{"compound": "orthorhombic BaSrPb4O6", "space_group": "Amm2, no. 38", "system": "constrained to the BaSrSn4O6 lattice", "method": "HSE", "⟨dNN⟩ [Å]": 2.245, "average distance from the Pb site to its 3 nearest neighbors [Å]": 2.190}